| Crystal | Space group | Theory | Remark | Effective hole mass m_h* along the direction of largest mass [m_e] |
|---|---|---|---|---|
| Mg₂Bi₄NaO₄F₉ | No. 15 | a calculation of effective masses (r²SCAN on HSE06's structure, without spin-orbit coupling) | or more | 50 |
| BeZn₂Se₂Br₂ | No. 115 | a calculation of effective masses (r²SCAN on HSE06's structure, without spin-orbit coupling) | or more | 50 |